DFT results

* α-cristobalite SiO2(101) surface with 4.9 single silanol groups per nm², band of the O-H stretch of OH bonded to Si (mixed with the O-H stretch of OH bonded to B and Hf; 2 modes per cell) at the reacting site after the step B-O-H* + HfCl4 → B-O-HfCl3* + HCl (earlier: BCl3 binds at O-H and loses Cl as HCl, then H2O replaces the grafted group's Cl with OH, releasing HCl (twice)), 1.6 nm² cell: rev-vdW-DF2 (remark: the product may have lower forms) average bond length for the stretching mode 0.976 Å